Crystal, Space group, Case, Theory, Remark, Result
gas-phase dissociative ionization e⁻ + YHEt2 → YHEt⁺ (rearranged) + C2H5 + 2 e⁻, -, -, r²SCAN-D4//ωB97X-D3(BJ), not checked against measurements, thermodynamic energy threshold E_thr at 0 K 8.14 eV
Y3Pd2Si3, Cmcm, "r2SCAN structure, axes a < b < c", PBEsol, -, average carrier speed at the Fermi level 4.04 ×10⁵ m/s
adsorbed CH4 on Si-terminated tetragonal WSi2(112), -, -, rev-vdW-DF2, -, ΔZPE of adsorption 0.02 eV; Bader net charge Q_ads -0.03 e; adsorption-induced work function change at a coverage of one adsorbate per 1.24 nm² -0.02 eV; maximum harmonic vibrational wavenumber of the adsorbate 3054 1/cm
gaseous Fe(C4H6)(CO)3, -, name: (butadiene)tricarbonyliron, binary-encounter-Bethe (BEB) theory on Hartree-Fock orbitals with an ωB97M-V threshold, not checked against measurements; Hartree-Fock's electronic state may differ from DFT's, total electron ionization cross section at 8 eV 0.00318 Å²; total electron ionization cross section at 10 eV 0.361 Å²; total electron ionization cross section at 12 eV 0.933 Å²; total electron ionization cross section at 15 eV 2.07 Å²; total electron ionization cross section at 20 eV 4.90 Å²; total electron ionization cross section at 30 eV 10.8 Å²
"Si(100)-2×1 surface saturated with H–Si–Si–OH dimers, all oriented the same way within a row", -, "C atom (in C7H6O; bonded to 3 C) of reacted benzaldehyde (inserted into a surface Si-Si bond), coverage 0.85 per nm²", r²SCAN+rVV10, other products may be lower, shortest C–C bond 1.39 angstrom; longest C-C bond distance 1.50 angstrom; height h above the top non-H atom of the adsorbate-free slab 1.2 angstrom
gaseous Zn(OH)(hfac), -, name: (hexafluoroacetylacetonato)(hydroxo)zinc, ωB97M-V//ωB97X-D3(BJ), -, C 2p contribution to the orbital from which the electron is removed in vertical ionisation 54 %; O 2p contribution to the orbital from which the electron is removed in vertical ionisation 41 %; root-mean-square (RMS) radius of the orbital from which the electron is removed in vertical ionization 1.8 angstrom
amorphous Al2O3/amorphous InGaZn4O7 heterostructure, -, "added N atom (bonded to 1 Zn at 1.93 Å, 1 Ga at 1.94 Å and 2 Al at 1.95 to 2.03 Å; 1.2 Å into the amorphous Al2O3 from the interface) at an O vacancy with 2 N in place of 2 O beside it (charge 0; 1.3 Å into the amorphous Al2O3 from the interface) in a stack", r²SCAN ΔSCF on HSE06 geometries, atoms' shifts narrowly missed their lab check; one small model of the interface; includes a wider rearrangement of the stack; atoms move off their sites, E_CL(N 1s) − E_VBM(a-InGaZn4O7) on a binding-energy scale calibrated to one measured line 394.79 eV
Ru(0001) (clean surface), -, "F atom (in F4W; bonded to W, and to Ru of the surface; one of 2 alike) of the adsorbed product of the step WF5* → WF4* + F* (earlier: WF6 dissociates at its bond to F), coverage 0.99 per nm²", r²SCAN ΔSCF on r²SCAN+rVV10 geometries, not checked against measurements; the product may have lower forms, "ΔE_B(F 1s) relative to W-bonded F in WF6 gas with the surface's pre-adsorption work function added -3.70 eV; initial-state contribution to the F 1s core-level shift relative to F bonded to W in gas-phase WF6, with the work function of the adsorbate-free surface added -0.79 eV; F 1s core-level shift minus its initial-state part, both relative to F bonded to W in gas-phase WF6 and with the adsorbate-free surface work function added -2.91 eV"
first TS in the Si-O bond-breaking reaction of HF2⁻(aq) with the SiO2 model cluster Si(OH)3-OSiH3, -, "1 further explicit water, etchant at 1 mol/L, associative path; at this point: Si-F forms", B3LYP-D4/C-PCM, -, distance between the central Si and the leaving O 1.670 angstrom; imag. freq. (abs. value) 124 1/cm; forming Si–F bond distance 2.111 angstrom; attack angle relative to the bond to the leaving group 179 deg
alpha-quartz SiO2, P3221, "C on Si's site next to interstitial K, charge 0, C1 symmetry, local vibrational mode: the 3rd highest of 3, in a phonon gap", PBEsol at r²SCAN's lattice, "its lab check passed, but had no case like this; may lie within the host's longitudinal optical band", harm. freq. 869 1/cm
alpha-aluminium oxide, No. 167, "Nb_{Al}, charge -1, 3 unpaired electrons, no free-carrier scattering, 1e20 defects/cm³, averaged over directions", HSE06 (partly with r²SCAN force constants) + T-matrix and Boltzmann transport, the same calculation in r2SCAN missed its lab check on dopants that give free carriers; the defect's scattering is probably a little low; leaves out scattering by the defect's spin or reorientation, κ_lat(200 K) 44.0 W/mK; κ_lat(400 K) 20.4 W/mK; κ_lat(600 K) 14.0 W/mK
alpha-AlF3 (01-12) slab with one surplus AlF3 formula unit on the surface, -, "ligand transfer F* + SiBr4 → Br* + SiFBr3, which hands Br to the added Al atom (originally bonded to 5 F), 1.92 nm² cell", rev-vdW-DF2//r²SCAN+rVV10, not checked against measurements; the product has a lower form, "net reaction energy including product desorption, relative to the separated reactants 0.13 eV; desorption energy (E_des) of the gas-phase product 0.45 eV"